| compound | space group | case | functional | remark | result |
|---|---|---|---|---|---|
| the gas-phase dissociative ionization e⁻ + SiH(OMe) → Si(OMe)⁺ + H + 2 e⁻ | - | - | PBE0-D3(BJ)//ωB97X-D3(BJ) | not checked against measurements | thermochemical threshold energy at 0 K 9.37 eV |
| wurtzite AlN | P6_3mc, #186 | substitutional B impurity at the Al site, charge +1, spin 1/2, about Cs symmetry, nucleus: Al with 4 N at 1.86 to 1.88 Å, 1.88 Å from the atom with the most spin, mean of 2 alike | r2SCAN on HSE06 geometries | the sign means little, as η is near 1 | quadrupole coupling eQVzz/h of ²⁷Al -3.21 MHz |
| CH2CCCHCHC* + O* -> CHCCCHCHC* + OH* on Rh (211) | - | - | r2SCAN+rVV10//rev-vdW-DF2 | not checked against measurements; the slab's lower magnetic state isn't used | reaction energy (each species adsorbed separately) -0.21 eV |
| amorphous MoO3 with 4.1 OH per nm² (a model of molybdenum's native oxide) | - | bis(ethylcyclopentadienyl)ruthenium adsorbed, 1.46 nm² cell | transition-state theory on optB88-vdW//r2SCAN+rVV10 | not checked against measurements; an electron probably moves on adsorption; its electronic state is in doubt; one patch of a glass that a learned potential made; the adsorbed molecule is an ion | Arrhenius activation energy of molecular desorption (250 °C) 1.51 eV; log10 of the rate constant of molecular desorption in s⁻¹ (150 °C) -1.2; log10 of the rate constant of molecular desorption in s⁻¹ (250 °C) 2.2; log10 of the rate constant of molecular desorption in s⁻¹ (350 °C) 4.5; log10 of the rate constant of molecular desorption in s⁻¹ (450 °C) 6.2 |
| rutile cell of 8 TiO2 formula units in which 1 Zn and 2 Sb occupy Ti sites | - | lowest-energy ordering found, stress-free Imm2 structure, ideal rutile setting with a ≤ b | PBEsol on r2SCAN+rVV10 geometries | this method missed its lab check | optical permittivity along a 5.93; optical permittivity along b 5.93; optical permittivity along c 6.62 |
| the bcc Mo(001) / 28.5 O atoms per nm² / bcc Mo(001) junction | - | listed from the bottom up, close-packed rows parallel | r2SCAN + Landauer transport | this method missed its lab check on sharp joins of pure metals; an idealized interface; a lower structure may exist | specific resistance of one spin channel alone (spin up) 22.4 fΩ m²; specific resistance of one spin channel alone (spin down) 20.2 fΩ m² |
| amorphous InGaZnO4 | - | O atom (of a hydroxyl; neighbours Zn at 2.03 Å (which has 4 O), In at 2.19 Å (5 O), Zn at 2.42 Å (5 O); H at 0.977 Å; 0.98 Å from the defect) at interstitial H (charge +1; as a hydroxyl; nearest metals Ga at 2.3 Å, Zn at 2.5 Å, Zn at 2.5 Å, In at 2.6 Å and Zn at 2.7 Å) | LAK ΔSCF on r2SCAN geometries | a learned potential made the glass; without the cell's charged background, about 0.2 eV higher per unit of positive charge | core-level O 1s binding-energy shift (relative to its element's mean in the defect-free film) 1.59 eV |
| Au/Al(111) (single adatom) | - | no chemical reaction with the support | r2SCAN+rVV10 | this method missed its lab check | binding energy against the free atom (positive if bound) 3.70 eV |
| a-InGaZnO (In:Ga:Zn = 3:2:1) | - | O atom (bonded to 2 In, 1 Ga and 1 Zn; 3.74 Å from the defect) at interstitial H (charge -1; as a hydroxyl; nearest metals Zn at 2.3 Å, In at 2.5 Å, Ga at 2.6 Å, In at 2.8 Å and In at 3.4 Å) | HSE06 on r2SCAN geometries | such values missed their lab check; a learned potential made the glass; it may ionize in a larger cell; metals trap two of the electrons, and in HSE06 such forms are almost never as stable as charge +1 | quadrupole coupling C_Q of ¹⁷O -3.70 MHz |
| S-substitutional Re in freestanding ML 2H-MoS₂ | - | - | HSE06 hybrid DFT | a hybrid suits the metal reservoir poorly; a lower bound, as the guest's own compounds aren't counted; not checked against measurements | formation energy when neutral (Mo-rich, with Re from hcp Re) 4.38 eV; formation energy when neutral (S-rich, with Re from hcp Re) 5.84 eV |
| NCCN* → 2 CN* on Ru(0001) | - | - | optB88-vdW//rev-vdW-DF2 | the same calculation in rev-vdW-DF2 missed its lab check | activation barrier from the adsorbed reactant 0.54 eV |
| wurtzite ZnO | - | Cu-vacancy pair (Cu(Zn)–Va(Zn)), charge -2, spin 1/2, about Cs symmetry, nucleus: Cu with 4 O at 1.82 to 2.08 Å, part of the defect and with the most spin | DD-PBE0 on HSE06 geometries | transition-metal guests' couplings missed their lab check; much of the isotropic part may be the PAW potential's error; the orbital term is left out, and may be large | isotropic ⁶³Cu hyperfine coupling a 33.0 MHz |
| gaseous BaMe2 | - | name: dimethylbarium | ωB97M-V//ωB97X-D3(BJ) | not checked against measurements | vertical ionization energy 6.99 eV; adiabatic ionization energy 6.29 eV; vertical electron affinity 0.41 eV; adiabatic electron affinity 0.48 eV; anion vertical detachment energy 0.48 eV |
| intermediate in the aqueous cleavage of the Si-H bond of Si(OH)2F-H by HF | - | 3 further explicit waters, etchant at 1 mol/L, associative path; at this point: adduct | ωB97M-V/SMD//B3LYP-D4 | - | Si-H Wiberg bond order (bond to the leaving group) 0.82; intrinsic atomic orbital charge on the central Si 1.72 e; intrinsic atomic orbital charge on the leaving H -0.25 e |
| gas-phase reaction GaH2F → GaHF + H | - | - | a collision-limit estimate on ωB97M(2)//PBE0-D3(BJ) | not checked against measurements | log10 of an upper bound on the high-pressure rate constant in s⁻¹ (200 °C) -19.5; log10 of an upper bound on the high-pressure rate constant in s⁻¹ (300 °C) -13.2; log10 of an upper bound on the high-pressure rate constant in s⁻¹ (400 °C) -8.7 |
| NH2⁺ + IrCl2 + 2e⁻ fragmentation channel of gas-phase IrCl2(NH2) under electron impact | - | - | PBE0-D3(BJ)//ωB97X-D3(BJ) | not checked against measurements | thermochemical threshold energy at 0 K 13.79 eV |
| a-C:H (36 at.% H, C96H54) | - | one CO2 molecule, diffusion bottleneck in a single cell, its center 1.74 Å from the closest atom of the guest-free glass, closest contact d(C–H) = 1.78 Å | r2SCAN+rVV10 | the glass is a bond-switching model; for the intact gas, which may also react with the glass | length of the hop over the barrier 10.3 Å; largest net move of an atom of the glass in the hop over the barrier 0.0 Å; barrier of that single hop from its shallower side (at coarser settings) 2.59 eV; barrier of that single hop from its deeper side (at coarser settings) 2.59 eV |
| a free-standing (110) film of 10 cation layers cut from rock salt (Fm-3m) MgO | - | 2×2 cell, with 1 × (O replaced by 2 F) on each face per 50 Å² cell | r2SCAN+rVV10 | not checked against measurements | mean bond length in cation layer 1 (counted from the surface, mean of both faces) 2.001 Å; mean bond length in cation layer 2 (counted from the surface, mean of both faces) 2.069 Å; mean bond length in cation layer 3 (counted from the surface, mean of both faces) 2.097 Å; mean bond length in cation layer 4 (counted from the surface, mean of both faces) 2.092 Å; mean bond length in cation layer 5 (counted from the surface, mean of both faces) 2.094 Å |
| bare W(110) | - | reaction [C2H3O2]* + Mo(PhEt)2 → [C2H3O2]Mo(PhEt)* + PhEt (Mo(PhEt)2 = bis(ethylbenzene)molybdenum) at a full inhibitor layer of acetic acid (bound by AcOH → C2H3O2* + ½ H2; 7.4 per nm²), 1.48 nm² cell, gas at 10 Pa | transition-state theory on optB88-vdW//r2SCAN+rVV10 | not checked against measurements; from a constrained structure, not a true saddle; with estimated vibrations | Arrhenius activation energy of the reaction from the adsorbed state (250 °C) 1.74 eV; log10 of the rate constant of the reaction from the adsorbed state in s⁻¹ (250 °C) -5.1; log10 of the reverse rate constant in s⁻¹ (250 °C) 11.7; log10 of the reaction probability per collision (250 °C) -15.7 |
| organosilicate glass (SiCOH) with one methyl group to three Si (modelled as Si30C10O55H30) | - | reaction Si-O + HCl → Si-Cl + H-O of one molecule with one Si-O bond, at one 1.62 Å bond picked for a low transition state, with the attacked Si bonded to 4 O, and the leaving O to 2 Si at an angle of 122° to the bond | rev-vdW-DF2 on r2SCAN+rVV10 geometries | not checked against measurements; the glass is a bond-switching model | energy of the molecule beside the bond before it reacts (relative to the free gas and the empty glass) -0.42 eV |
| gaseous Rh(SiH3)(CO)3⁻ | - | doublet, anion of: tricarbonyl(silyl)rhodium | ωB97X-D3(BJ) | - | zero-point energy 1.310 eV |
| 56-degree asymmetric boundary where the (-1 1 -10) face of one C11b WSi2 grain meets the (1 0 1) face of another | - | - | PBEsol with spin–orbit coupling + Landauer transport | the same calculation in r2SCAN missed its lab check on pure metals' clean boundaries; a lower structure may exist; sensitive to the cell, as the crystal has few channels | specific resistance 13.7 fΩ m²; mean electron reflection probability (incident from the (-1 1 -10) grain) 69.0 %; mean electron reflection probability (incident from the (1 0 1) grain) 67.1 %; Landauer conductance per area 0.04961 ×10¹⁵ S/m² |
| alpha-Al2O3 | - | substitutional Li impurity at the Al site | r2SCAN with HSE06 band edges + a polaron self-interaction correction | - | zero phonon line (electron capture at charge -1) 5.68 eV; relaxation energy (electron capture at charge -1) 1.41 eV; mean phonon energy (electron capture at charge -1) 78 meV; lower bound on the Huang Rhys factor (electron capture at charge -1) 18.0; classical barrier to nonradiative capture (electron capture at charge -1) 3.24 eV; emission width at 300 K (electron capture at charge -1) 0.82 eV |
| tetragonal rutile SnO2 | - | N-vacancy pair (N(O)–Va(O)), charge +2, spin 1/2, about C2v symmetry, nucleus: Sn with 5 O at 2.03 to 2.06 Å and 1 N at 2.25 Å, 2.25 Å from the atom with the most spin | HSE06 hybrid DFT | the isotropic part lacks core polarization | isotropic ¹¹⁹Sn hyperfine coupling a 149 MHz; axial ¹¹⁹Sn hyperfine coupling b (A∥ = a + 2b) 6.22 MHz |
| hydroxylated anatase TiO2(001) surface with 4.7 terminal OH per square nanometre | - | etch step HCl(g) → Cl (on 1 Ti) + H (on 1 O) (HCl splitting its H-Cl bond, starting over Ti and O), 1.28 nm² supercell | ωB97M-V//r2SCAN+rVV10 | not checked against measurements | adsorption energy before reaction (negative if bound) -0.27 eV; reaction energy (from the separated reactants to the product) -0.43 eV |
| thermal atomic layer deposition of iridium on Ir(111) from Ir(MeCp)(chd) with O2 as the co-reactant | - | doses: 10 Pa for 2 s then 100 Pa for 10 s, with 5 s purges, chd: 1,3-cyclohexadiene | a mean-field microkinetic model on rev-vdW-DF2 (worse than guessing on published processes) | this model missed its lab check; the model has no sink for the precursor's carbon, so any that stays limits growth; self-limited growth | net Ir growth per cycle (300 °C) 1.8 atoms/nm² |
| amorphous Si3N4 with 4.3 NH2 and 4.3 NH per 100 Å² of surface | - | inhibitor layer of acetylacetone (enol) (bound by Hacac + NH2* → C5H7O2* + NH3), surface cell area 1.16 nm² | optB88-vdW//r2SCAN+rVV10 | r2SCAN+rVV10 missed its lab check on layers' densities and losses; one patch of a glass that a learned potential made; the slab has a lower form; this layer may not form | reaction energy per added molecule (from 0 to 0.9 per nm²) -0.56 eV; reaction energy per added molecule (from 0.9 to 1.7 per nm²) -0.41 eV; reaction energy per added molecule (from 1.7 to 2.6 per nm²) -0.57 eV; reaction energy per added molecule (from 2.6 to 3.4 per nm²) -0.23 eV; reaction energy per added molecule (from 3.4 to 4.3 per nm²) 1.78 eV |
| two-atom system of uncharged He and Be in free space | - | minimum-energy electronic state among those found | scalar-relativistic r2SCAN | - | energy of the next electron configuration found above the lowest (0.4 Å apart) 0.35 eV; energy of the next electron configuration found above the lowest (0.45 Å apart) 0.20 eV; energy of the next electron configuration found above the lowest (0.5 Å apart) 0.09 eV; energy of the next electron configuration found above the lowest (0.6 Å apart) 0.06 eV; energy of the next electron configuration found above the lowest (0.7 Å apart) 0.12 eV; energy of the next electron configuration found above the lowest (0.8 Å apart) 0.12 eV |
| Y,Sc-codoped polar orthorhombic (Pca2_1) HfO2 with Y on 6.25% and Sc on 6.25% of the cation sites and compensating vacancies on 3.12% of the O sites | - | fully relaxed, single Hf28Y2Sc2O62 SQS | r2SCAN+rVV10 | - | mean Bader charge of Y 2.24 e; mean Bader charge of Hf 2.72 e; mean Bader charge of Sc 2.12 e; mean Bader charge of O -1.37 e |
| gaseous AlBr3 | - | name: aluminium tribromide | r2SCAN-D4//ωB97X-D3(BJ) | this method's mean absolute error is over its lab check's limit | vertical ionization energy 10.18 eV |
| SiBrCl_ads → SiBr_ads + Cl_ads on silicon-terminated tetragonal MoSi2(112) | - | - | harmonic transition-state theory on optB88-vdW//rev-vdW-DF2 | the same calculation in rev-vdW-DF2 missed its lab check on barriers | log10 of the forward rate constant in s⁻¹ (200 °C) 9.2; log10 of the forward rate constant in s⁻¹ (300 °C) 9.8; log10 of the forward rate constant in s⁻¹ (400 °C) 10.2 |
| wet-etch step in which aqueous F⁻ breaks the Si-Br bond of SiH(SiH3)2-Br (a model cluster for silicon previously etched with a halogen) | - | plus 3 explicit H2O, etchant conc. 1 M, proceeding associatively | ωB97M-V/C-PCM//B3LYP-D4 | this method missed its lab check | Gibbs energy of the reactant complex relative to the separated reactants (25 °C) 35.3 kJ/mol; Gibbs energy of the intermediate relative to the separated reactants (adduct, 25 °C) -56.7 kJ/mol; Gibbs energy of the product complex relative to the separated reactants (25 °C) -62.0 kJ/mol |